We ran r2SCAN meta-GGA on CuNiTe in F-43m, #216 and found that its volume is 16 Å³ per atom.
We ran r2SCAN meta-GGA on ZrPd<sub>5</sub>Sb in P4/mmm, #123 and found that its volume is 17 Å³ per atom.
When BaSr<sub>4</sub>Fe<sub>5</sub>O<sub>15</sub> in Cmmm, #65 is calculated with r²SCAN+U, the volume is 12 Å³ per atom.
When C<sub>12</sub>H<sub>6</sub>N<sub>2</sub>O<sub>9</sub>Re<sub>2</sub> in P-1, #2 is calculated with r²SCAN+rVV10, the volume is 13 Å³ per atom.
When NbBeBi in Cmcm is calculated with r²SCAN+rVV10, the volume is 19 Å³ per atom.
We ran r²SCAN+U on Rb3Sr2UO6 in C2/m and found that its volume is 19 Å³ per atom.
We ran r2SCAN meta-GGA on NdRhGe in Pnma and found that its volume is 20 Å³ per atom.
We ran r²SCAN+rVV10 on C<sub>7</sub>H<sub>12</sub>ClO<sub>6</sub>P in P-1, #2 and found that its volume is 9 Å³ per atom.
We ran r2SCAN meta-GGA on Ca<sub>2</sub>Ni<sub>3</sub>ZnP<sub>4</sub> in P-4m2, #115 and found that its volume is 15 Å³ per atom.
We ran r2SCAN meta-GGA on Sc<sub>2</sub>Zn<sub>3</sub>Ga<sub>2</sub> in C2/m, #12 and found that its volume is 17 Å³ per atom.
We ran r2SCAN meta-GGA on Y<sub>2</sub>ScRh<sub>5</sub>B<sub>2</sub> in P4/mbm, #127 and found that its volume is 15 Å³ per atom.
We ran r2SCAN meta-GGA on Cr<sub>2</sub>S<sub>3</sub> in R-3c, #167 and found that its volume is 17 Å³ per atom.
When Ba2Rh3AuSn4 in P-4m2 is calculated with r2SCAN meta-GGA, the volume is 24 Å³ per atom.
When NaHgMnCl5 in C2/c is calculated with r²SCAN+U+rVV10, the volume is 26 Å³ per atom.
We ran r²SCAN+rVV10 on Li<sub>2</sub>Pb<sub>5</sub>Cl<sub>12</sub> in C2/m, #12 and found that its volume is 27 Å³ per atom.
We ran r²SCAN+rVV10 on La<sub>7</sub>AsCl<sub>12</sub> in R-3, #148 and found that its volume is 31 Å³ per atom.